{"formula": "IrAl", "sg": "Pm-3m", "case": "iodine trapped by the iridium vacancy", "xc": "PBEsol on rescaled r2SCAN geometries", "remark": "not checked against measurements; the real crystal is probably full of vacancies, unlike this ideal one; the small cell strains the interstitial, raising its energy", "base-10 logarithm of the number of vacancies per host atom needed to bind half of the iodine atoms at 100 °C": -86.7, "base-10 logarithm of the number of vacancies per host atom needed to bind half of the iodine atoms at 400 °C": -47.9, "base-10 logarithm of the number of vacancies per host atom needed to bind half of the iodine atoms at 800 °C": -30.0}